Calculated properties

NbTiO4 [P4/mmm] / MACE-MPA-0 (machine-learned potential) / min. optical phonon freq. at Γ (imag. as negative): -235.1 cm⁻¹
hexagonal NbMo2CN2 [#187], under biaxial strain of +0.5% in the (11-20) plane / PET-OMat-S (machine-learned potential) / strain energy: 1.259 meV atom⁻¹ / mean in-plane normal stress in the tension-positive convention: 3.720 GPa
tetragonal AgGaS2 / DFT-r2SCAN / elastic stiffness coefficient c33: 80.20 GPa / elastic stiffness coefficient c44: 23.75 GPa / ν (Hill average): 0.366 / polycrystalline longitudinal sound velocity: 4.540 km/s / speed of sound (shear waves, polycrystal): 2.086 km/s / Debye temperature ΘD from the average sound velocity: 251.7 K; vs measured: C33 75.8 GPa (chalcopyrite, Brillouin scattering), C44 24.1 GPa (tetragonal, single crystal, 298 K), Poisson's ratio 0.37, Debye temperature 255 K (T -> 0 K)
orthorhombic ScLuTa2O8 [#44] / LAK / electron effective mass m*: 1.07 m0
TlGaO2 [P4mm] / rev-vdW-DF2 / lattice parameter a: 3.772 Å / unit-cell edge length c: 5.129 Å / ρ_calc: 6.966 g/cm3 / average distance from each atom to its closest neighbor: 2.068 Å
Mo2F5 [C2/c], on the lattice of Cr2F5 / DFT-PBEsol / net magnetic moment μ: 1.00 μB/atom
NiCuAl [P3m1] / SevenNet-0 (machine-learned potential) / volume per atom: 12.5 Å³ per atom
orthorhombic Nb3WO8 [#71], uniaxial strain ε = -1% along [010] / DFT-PBEsol / lattice parameter a: 5.689 Å / unit-cell edge length b: 6.897 Å / unit-cell edge length c: 6.984 Å / ρ_calc: 7.156 g/cm3 / average distance from each atom to its closest neighbor: 1.992 Å / smallest first-neighbour distance of niobium: 1.980 Å